DFT results

At the PBE level, Ti3SiO8 (C2/m) (+1.6% biaxial strain in the (001) plane, other dimensions held) (remark: doubtful) shows a ΔE vs. the undeformed cell of 7.817 meV atom⁻¹.